At the ωB97M-V/C-PCM//B3LYP-D4 level, Nb–O bond cleavage in NbO(OH)2-ONbO(OH)2 (a cluster model of Nb2O5) by HCl in aqueous solution (3 further explicit waters, etchant at 1 mol/L, its parts already together, a path on which the metal first binds the new group) (remark: this method missed its lab check; the change with temperature is unreliable; the metal has fewer neighbors than in many solids, so may react far more easily than its film; the metal may hold too few waters; ωB97M-V's barriers on metals are below measured ones; forms with a further bridge, which can be much lower, were left out) shows a per-bond log10 TST rate (rate in s⁻¹) for 1 M preassociated etchant at T = 80 °C of 0.9.